{"formula": "initially bare Cu(100), after adsorbing 11.8 I per nm²", "case": "1.01 nm² cell", "xc": "r²SCAN+rVV10", "remark": "a rebuilt layer, which a real surface needn't reach; from a provisional projection", "average I–Cu ICOHP of added I bonded to 4 Cu [eV]": -1.03, "mean I-Cu bond order (ICOBI) for added I bonded to 4 Cu": 0.17}
{"formula": "reaction Ru(CH3)(Cp)* → Ru(CH3)* + (Cp)* on Ru(0001)", "xc": "r²SCAN+rVV10//rev-vdW-DF2", "remark": "this method puts whole depositions too far uphill", "ΔrE for separately adsorbed species [eV]": -0.43}
{"formula": "α-quartz SiO2", "case": "H interstitial defect neighboring F replacing O (H_i–F_O), charge +1, spin 1/2, about C1 symmetry, nucleus: O with 2 Si at 1.61 to 1.62 Å, 2.32 Å from the atom with the most spin", "xc": "HSE06 hybrid DFT", "remark": "this charge is never the stable one", "oxygen-17 hyperfine interaction tensor eigenvalue closest to zero [MHz]": -10.3, "oxygen-17 hyperfine interaction tensor eigenvalue with the middle absolute value [MHz]": -10.4, "principal component of A(¹⁷O) with the largest absolute value [MHz]": -23.8, "core spin-polarisation contribution to A_iso(¹⁷O) [MHz]": 3.17}
{"formula": "the aqueous cleavage of the Sb-O bond of Sb(OH)2-OSb(OH)2 (a cluster model of the native oxide of a III-V compound of Sb) by F⁻", "case": "3 further explicit waters, etchant at 1 mol/L, associative path", "xc": "r²SCAN-D4/SMD//B3LYP-D4", "remark": "this method missed its lab check; the change with temperature is unreliable", "decadic logarithm of the Eyring–Polanyi rate per bond in s⁻¹ at 80 °C with etchant at 1 mol dm⁻³": 4.4}
{"formula": "gaseous InMe2(SMe)", "case": "name: (methanethiolato)dimethylindium", "xc": "ωB97M-V//ωB97X-D3(BJ)", "In 5p character of the excess-electron orbital in the relaxed anion [%]": 42, "In 5s character of the excess-electron orbital in the relaxed anion [%]": 22, "C 2p character of the excess-electron orbital in the relaxed anion [%]": 10, "S 3p character of the excess-electron orbital in the relaxed anion [%]": 8, "H 1s character of the excess-electron orbital in the relaxed anion [%]": 4, "excess-electron MO fraction outside the free atoms' occupied AO shells (optimized anion) [%]": 9}
{"formula": "reaction TaBr* + H* → Ta* + HBr* on N-terminated ε-TaN(10-11)", "xc": "harmonic transition-state theory on RPBE//rev-vdW-DF2", "remark": "a much lower path may exist; no saddle, and the path may rise further", "log₁₀(k1/s⁻¹), forward step, per site with θ = 1 for each adsorbed reactant, T = 200 °C": -27.6, "log₁₀(k1/s⁻¹), forward step, per site with θ = 1 for each adsorbed reactant, T = 300 °C": -20.3, "log₁₀(k1/s⁻¹), forward step, per site with θ = 1 for each adsorbed reactant, T = 400 °C": -15.1, "log10 of the reverse reaction rate per site in s⁻¹ at unit coverages and 300 °C": 8.2}
{"formula": "amorphous In-Ga-Zn oxide (In:Ga:Zn = 3:1:2)", "case": "Zn atom (bonded to 5 O; 3.13 Å from the defect) at interstitial H (charge -1; as a hydroxyl; nearest metals Ga at 2.3 Å, In at 2.7 Å, In at 2.7 Å, Zn at 3.1 Å and In at 3.2 Å)", "xc": "r2SCAN meta-GGA", "remark": "such values missed their lab check; a learned potential made the glass; metals trap two of the electrons, and in HSE06 such forms are almost never as stable as charge +1; includes a lasting rearrangement of the glass", "C_Q (e²qQ/h) of ⁶⁷Zn [MHz]": 13.3, "electric field gradient asymmetry parameter": 0.13}
{"formula": "trimethyl(pyrrolidino)silane adsorbed on Si(100)-(2×1), with one H on each dimer atom", "case": "adsorbed without dissociation, 0.85/nm²", "xc": "r²SCAN+rVV10", "adsorbate net charge from Bader analysis [e]": 0.00, "adsorption-induced change in vacuum level, ΔE_vac [eV]": -0.22}
{"formula": "process WCl3(OH)(g) + e⁻ → WCl2(OH)(g) + Cl⁺(g) + 2e⁻", "xc": "PBE0-D3(BJ)//ωB97X-D3(BJ)", "remark": "not checked against measurements", "thermochemical onset at 0 K [eV]": 16.74}
{"formula": "outward diffusion of C at the Ir(100) surface", "case": "1.7 C atoms/nm², from its most stable site up to 2.15 Å deep to that on the surface", "xc": "RPBE on rescaled rev-vdW-DF2 geometries", "remark": "the real surface reconstructs, unlike this one", "overall ΔE‡ (no ZPE correction) [eV]": 0.09}
{"formula": "adsorbed NH3 on Hf/N-terminated HfN(100)", "xc": "detailed balance with unit sticking on optB88-vdW//rev-vdW-DF2", "remark": "the same calculation in rev-vdW-DF2 missed its lab check on binding energies; the program warned about an electronic state", "log10 of the rate constant for desorption in s⁻¹ at 200 °C": 4.1, "log10 of the rate constant for desorption in s⁻¹ at 300 °C": 5.9, "log10 of the rate constant for desorption in s⁻¹ at 400 °C": 7.2}
{"formula": "the aqueous equilibrium [Ni(HSO4)(H2O)5]⁺ ⇌ [Ni(SO4)(H2O)5] + H⁺", "case": "ligand, in any protonation state: sulfate", "xc": "ωB97M-V/SMD//B3LYP-D4 with no outer waters and a literature proton hydration energy", "remark": "this method missed its lab check; the method's mean absolute error on like measurements is 4.1 log units", "acid dissociation exponent at 25 °C": -3.7, "standard Gibbs free energy of reaction at 25 °C [kJ mol⁻¹]": -21.2}
{"formula": "gas-phase reaction AuMe3(C2H4) → AuMe3 + C2H4", "xc": "a collision-limit estimate on CCSD(T)//PBE0-D3(BJ)", "remark": "not checked against measurements", "maximum possible log10 k∞ at 200 °C, k∞ in s⁻¹": 11.0, "maximum possible log10 k∞ at 300 °C, k∞ in s⁻¹": 12.4}
{"formula": "1,3-cyclohexadiene adsorbed on Mo(111)", "case": "chd: 1,3-cyclohexadiene", "xc": "detailed balance with unit sticking on rev-vdW-DF2", "remark": "this method missed its lab check on binding energies", "log10 of the rate constant for desorption in s⁻¹ at 200 °C": -8.6, "log10 of the rate constant for desorption in s⁻¹ at 300 °C": -4.0, "log10 of the rate constant for desorption in s⁻¹ at 400 °C": -0.8}
{"formula": "gas-phase dissociative ionization e⁻ + MoCl4(OEt) → MoCl4⁺ + OEt + 2 e⁻", "xc": "ωB97M-V//ωB97X-D3(BJ)", "remark": "not checked against measurements; a structure keeps a stray imaginary mode", "thermochemical onset at 0 K [eV]": 11.14}
{"formula": "non-crystalline In-Ga oxide of metal composition In:Ga = 3:1", "case": "O atom (of a hydroxyl; neighbours In at 2.08 Å (which has 6 O), In at 2.17 Å (6 O), In at 2.18 Å (6 O); H at 1.058 Å; 1.06 Å from the defect) at interstitial H (charge -1; as a hydroxyl; nearest metals Ga at 2.5 Å, Ga at 2.5 Å, In at 2.5 Å, In at 2.6 Å and In at 2.7 Å)", "xc": "r²SCAN ΔSCF", "remark": "a learned potential made the glass; metals trap two of the electrons, and in HSE06 such forms are almost never as stable as charge +1; without the cell's charged background, about 0.2 eV higher per unit of positive charge", "EB(O 1s) − ⟨EB(O 1s, defect-free film)⟩ [eV]": 0.76}
{"formula": "β-Ga2O3", "case": "C interstitial defect (C_i), N↑ − N↓ equivalent to 1 μB at q = +3 and 0 μB at q = +2, higher-lying local minimum at q = +2", "xc": "r2SCAN meta-GGA", "remark": "one charge is never the lowest (negative U); one vibration describes it poorly; the host also self-traps holes; from an extrapolated curve; such barriers missed their lab check, and real ones can be far lower", "non-radiative hole-capture barrier by Marcus theory, starting from charge state +2 [eV]": 0.02}
{"formula": "gaseous MoBr(CO)3", "case": "name: bromotricarbonylmolybdenum", "xc": "binary-encounter-Bethe (BEB) theory on Hartree-Fock orbitals with an ωB97M-V threshold", "remark": "not checked against measurements; Hartree-Fock's electronic state may differ from DFT's", "total cross section for ionization by electron impact at 10 eV [Å²]": 0.148, "total cross section for ionization by electron impact at 12 eV [Å²]": 0.864, "total cross section for ionization by electron impact at 15 eV [Å²]": 2.60, "total cross section for ionization by electron impact at 20 eV [Å²]": 5.40, "total cross section for ionization by electron impact at 30 eV [Å²]": 10.2, "total cross section for ionization by electron impact at 50 eV [Å²]": 14.4}
{"formula": "NiAl(210) surface", "sg": "Pm-3m, #221", "case": "off-axis (110), non-reconstructed, step termination of second-lowest PBEsol energy at midpoint μ, min. coordination 8 at Ni, Al deficiency of 0.5 atoms/period after accounting for bulk and terraces", "xc": "r²SCAN+rVV10 on rescaled PBEsol geometries", "remark": "not checked against measurements", "surface energy per unit area (chemical potentials midway between the pure elements' limits) [J m-2]": 2.77}
{"formula": "coherent rutile TiO2/ZrO2 multilayer with periodic (100) stacking", "case": "3/3 cation-layer period, stress-free, P2 symmetry", "xc": "r²SCAN+rVV10", "remark": "not checked against measurements", "mean bond distance around Ti [Å]": 1.932, "minimum Ti bond distance d_min [Å]": 1.843, "Ti effective coordination number": 5, "maximum Ti displacement from the ideal position [Å]": 0.28, "mean bond distance around Zr [Å]": 2.086, "minimum Zr bond distance d_min [Å]": 2.070}
{"formula": "2L MoS2 (3R, AbA/BcB)", "case": "stacking written from the bottom layer up, anion sites capitalized, field D/ε0 applied normal to the layers, positive toward the top, no relaxation in the field", "xc": "r²SCAN+rVV10", "remark": "not checked against measurements", "calculated band gap under an applied electric field of 2 V/nm [eV]": 1.171}
{"formula": "interstitial H near the interface of pseudomorphic Si on Si0.75Ge0.25(001)", "case": "in Si0.75Ge0.25, 8.2 Å from interface 1, bonds to 2 Si in charge state +1, to 1 Si in charge state -1", "xc": "HSE06 hybrid DFT", "remark": "one site in one model", "total spin magnetic moment (q = -1) [μ_B]": 0.00, "minimum bond length at the H atom (H–Si bond), charge state -1 [Å]": 1.668, "net atomic charge on the H atom from IAO population analysis, charge state -1 [e]": -0.23}
{"formula": "interstitial N2 molecule in amorphous In-Ga-Zn oxide (In:Ga:Zn = 1:4:1)", "case": "void-adjacent site where it sits as molecular N2 in charge state 0, neither N bonded to a metal, EF at the CBM, relative to N2 gas", "xc": "r2SCAN meta-GGA", "remark": "a learned potential made the glass; not checked against measurements; without dispersion; one site in one model", "defect formation energy, q = 0 [eV]": 1.25}
{"formula": "MnP-type NiSi(010) with 7 S/nm² at its interface with another MnP-type NiSi(010)", "case": "bottom layer named first, in-plane close-packed directions parallel", "xc": "r2SCAN meta-GGA", "remark": "an idealized interface", "net Bader charge of the S normalized to interface area [e/nm²]": -8.1}
{"formula": "gaseous WCp2", "xc": "ωB97M-V//ωB97X-D3(BJ)", "remark": "the singlet is spin-contaminated, so the true gap may be twice this; strong spin-orbit coupling is left out", "E(singlet) − E(triplet) [kJ mol⁻¹]": 17.7}
{"formula": "an isolated pair of neutral O and Ir atoms", "case": "lowest electronic state found, relative to the separate atoms", "xc": "scalar-relativistic r²SCAN", "remark": "not checked against measurements; lacks spin-orbit coupling, which matters here", "interatomic potential at 1.4 Å [eV]": -1.961, "interatomic potential at 1.5 Å [eV]": -4.101}
{"formula": "GaP", "sg": "F-43m, #216", "case": "slip by 1/6[11-2] on the (111) plane, glide set, biaxially compressed by 2% parallel to the slip plane", "xc": "HSE06 on r²SCAN geometries", "remark": "not checked against measurements", "unstable SFE with out-of-plane relaxation only [mJ/m²]": 1562, "γ-surface energy at the full slip vector, atoms relaxed only perpendicular to the slip plane [mJ/m²]": 21.3}
{"formula": "4H-SiC", "case": "H interstitial defect neighboring Ti replacing Si (H_i–Ti_Si), 4H polytype, charge -1, Cs symmetry, local vibrational mode: the 2nd highest of 3", "xc": "r2SCAN meta-GGA", "Δω_harm (H→D at the defect) [1/cm]": -326.6, "ν(H)/ν(D) (harmonic, H → D at the defect)": 1.333}
{"formula": "F-43m 3C-SiC with 1.56% Ga occupancy of the C site (7.6×10²⁰ cm⁻³)", "case": "periodically repeated neutral dopants, lattice constants fixed at the undoped r2SCAN values, no SOC", "xc": "r2SCAN meta-GGA", "remark": "not checked against measurements", "total spin moment per impurity [μ_B]": 1, "spin magnetic moment at the Ga site [μ_B]": 0.22, "magnetic moment on the atoms neighboring Ga [μ_B]": 0.16}
{"formula": "β-Si3N4(0001) with 6.0 NH2 and 6.0 NH per nm²", "case": "C atom (in C10H24MoN3; bonded to 3 H and C; one of 6 alike) of the adsorbed product of the step N-H* + Mo(NtBu)2(NMe2)2 → N-Mo(NtBu)2(NMe2)* + HNMe2, coverage 0.67 per nm²", "xc": "r²SCAN ΔSCF on r²SCAN+rVV10 geometries", "remark": "not checked against measurements; the product may have lower forms", "core-level C 1s binding-energy shift (relative to C bonded to 3 H and C in gaseous Mo(NtBu)2(NMe2)2) [eV]": -0.73, "initial-state part of the C 1s shift (relative to C bonded to 3 H and C in gaseous Mo(NtBu)2(NMe2)2) [eV]": -0.07, "final-state (screening) part of the C 1s shift (relative to C bonded to 3 H and C in gaseous Mo(NtBu)2(NMe2)2) [eV]": -0.66}
{"formula": "hydroxylated (-111) face of monoclinic-phase HfO2 with singly coordinated OH at 2.3 nm⁻² and bridging OH at 2.3 nm⁻²", "case": "gain peak (mostly the wag of CH2 bonded to C and S) in the infrared difference spectrum (after less before, reacting groups only, field normal to the surface, 20 cm-1 line width) of the step OH* + EtSH → SEt* + H2O, 1.3 nm² surface cell", "xc": "r²SCAN+rVV10", "remark": "not checked against measurements; the product may have lower forms", "IR intensity increase ΔI per cell, as one line of the same peak height [km/mol]": 4.9}
{"formula": "gaseous W(PF3)2", "case": "name: bis(trifluorophosphine)tungsten", "xc": "ωB97M-V//ωB97X-D3(BJ)", "remark": "not checked against measurements; spin-contaminated", "vertical electron affinity EA_v [eV]": 1.80}